Calculated properties

* trigonal LaNi3GaB [P-31m], neutral Ni-on-Ga antisite defect, 36-atom supercell, elemental reference states: r2SCAN (remark: doubtful) energy of formation 0.3 eV
* tetragonal Ir2Zn2B [P4/mbm], (100) slab, 11.3 Å thick film: MS-PBEl (remark: doubtful: it includes the strain energy of another functional's geometry) γ_surf 2.5 J m-2
* monoclinic Zn5CdS2SeTe3 [Cm]: OFR2 formation energy from the elements -0.6 eV/atom
* Y4Zn3Al [R-3m], (10-10) surface, 7.2 Å film: r2SCAN near-Fermi-level density of states (DOS, window half-width ≈ 0.2 eV) 0.943 states/eV per atom
* cubic BaAuGa [P213]: optB88-vdW near-Fermi-level density of states (DOS, window half-width ≈ 0.4 eV) 0.408 states/eV per atom
* monoclinic Rh3Cu7 [C2/m], (110) slab, 10.5 Å thick film: HISS work function 4.6 eV
* cubic LiLuNiGe [F-43m], (110) slab, 4.3 Å thick film: PET-OMat-S (machine-learned potential) γ_surf 0.8 J m-2
* tetragonal Nb8Co [I4/mmm], (100) slab, 4.8 Å thick film: HSE06 (remark: doubtful) work function 3.7 eV
* NbPO5 [P4/nmm], Sn substituting for Nb, 1 in 4: DSH theoretical HOMO-LUMO gap 3.548 eV, M_tot per cell 1 Bohr magnetons, maximum spin magnetic moment on a single atom 0.804 Bohr magnetons
* monoclinic AgZnGaSe3 [Cm], (010) slab, 10.0 Å thick film: r²SCAN+SOC ionisation energy 5.8 eV
* tetragonal MgHgZn2Te4 [I-4]: HSE06 bulk modulus K 43 GPa
* α-mercury(II) sulfide, Nb-on-Hg substitution, substitution level 1/12: LDA (remark: doubtful: it includes the strain energy of another functional's geometry) energy of substitution -0.2 eV
* LaAuGaAl2, (100) film, about 9 Å thick ({100} on the underlying tetragonal axes): r2SCAN near-Fermi-level density of states (DOS, window half-width ≈ 0.2 eV) 0.540 states/eV per atom
* rhombohedral Li4ZnN2 [R-3m], (11-20) slab, 7.2 Å thick film: GW (G₀W₀@PBEsol) theoretical energy band gap 2.7 eV
* LaPd7As2 [I4/mmm]: r2SCAN near-Fermi-level density of states (DOS, window half-width ≈ 0.2 eV) 0.421 states/eV per atom
* tetragonal NbSiSe [P4/nmm], 2D slab, 3-layer slab: r2SCAN near-Fermi-level density of states (DOS, window half-width ≈ 0.2 eV) 0.384 states/eV per atom
* Mg10Ag12CdPb [C2/m]: r2SCAN near-Fermi-level density of states (DOS, window half-width ≈ 0.4 eV) 0.271 states/eV per atom
* tetragonal SrPd4Si2 [P42/mnm], neutral Pd self-interstitial, supercell of 28 atoms: PBEsol near-Fermi-level density of states (DOS, window half-width ≈ 0.4 eV) 0.395 states/eV per atom
* ZnAlNO [Pca21], (100) surface, 13.7 Å film: OFR2 (remark: doubtful: it includes the strain energy of another functional's geometry) γ_surf 1.7 J m-2
* Mg5In2Sn2, (001) thin film, thickness ≈ 12 Å, indices referred to the ordered cell, Ga substituted for the outermost In: HSE06 (remark: doubtful) near-Fermi-level density of states (DOS, window half-width ≈ 0.2 eV) 0.317 states/eV per atom
* Sc2O2ClBr, Se-on-Br substitution in a sheet, substitution level 1/4: HSE06 a 3.521 Å, b 3.939 Å, thickness excluding van der Waals radii 5.753 Å, average distance from the dopant site to its 2 nearest neighbors 2.724 Å, change in the in-plane area per atom 0.038 %
* rhombohedral indium gallium zinc oxide [R3m]: TASK theoretical widest band gap in the vicinity of the Fermi level 2.694 eV, theoretical HOMO-LUMO gap 2.694 eV; vs experiment: InGaZnO4 (R-3m): band gap 3.5 eV (single crystal)
* tetragonal MgPd14In [P4/mmm], neutral Pd monovacancy (site 1 of 5), supercell of 32 atoms: GAM near-Fermi-level density of states (DOS, window half-width ≈ 0.4 eV) 1.132 states/eV per atom
* Sc4FeBi [C2/c], (001) surface, 7.7 Å film: mBEEF near-Fermi-level density of states (DOS, window half-width ≈ 0.2 eV) 0.992 states/eV per atom
* monoclinic Cd5S2SeTe2 [Cm]: MACE-MPA-0 (machine-learned potential) G_Hill 14.16 GPa, Young's modulus E in the Hill approximation 38.10 GPa, Poisson's ratio (Voigt–Reuss–Hill average) 0.345, longitudinal sound speed in the polycrystalline material 3.403 km s⁻¹, polycrystalline transverse sound velocity 1.656 km s⁻¹, elastic Debye temperature θD 176.6 K
* Cd4S3Te [P-4m2], Sb substituting for S (site 2 of 2), 1 in 12: HSE06 theoretical HOMO-LUMO gap 0.000 eV
* trigonal TiCu2F8 [P-3m1]: HSE06 net magnetization 0.2 μB/atom
* RhCuZn6 [Pmm2], neutral Rh vacancy, 32-atom cell: r²SCAN+SOC near-Fermi-level density of states (DOS, window half-width ≈ 0.4 eV) 0.285 states/eV per atom
* tetragonal Al2GeTe [I-42d]: PBEsol (remark: doubtful) me* 0.32 m_e
* cubic Hf6In2N [Fm-3m], neutral In monovacancy, 36-atom supercell, elemental reference states: PET-MAD-S 1.6 (machine-learned potential) energy of formation 3.5 eV
* Al6As5Sb [P3m1], neutral As-on-Al antisite (site 4 of 6), 48-atom cell, from the pure elements: revTPSS (remark: doubtful: it includes the strain energy of another functional's geometry) energy of formation 2.2 eV
* tetragonal Cs2PbF2Cl2 [I4/mmm], (100) slab, 9.7 Å thick film: HSE06 mean NN distance 2.713 Å, film thickness t from the outermost nuclear positions 7.747 Å, shortest interatomic distance d_min 2.203 Å